Crystal & Symmetry & Functional & Result \\
\hline
I2 Se1 Sr2 & P-3m1 & vdW-DF2 & elastic tensor component C13 9.32 GPa; elastic tensor component C33 22.57 GPa; elastic tensor component C44 5.52 GPa; polycrystalline Poisson's ratio ν (Hill average) 0.282 \\
N1 Zn1 Zr2 & R-3m & HSE & elastic tensor component C13 72.07 GPa; elastic tensor component C33 208.9 GPa; elastic tensor component C44 76.88 GPa; polycrystalline Poisson's ratio ν (Hill average) 0.244; speed of sound (longitudinal, polycrystalline) 5.995 km/s; S-wave velocity of the polycrystalline material 3.487 km/s \\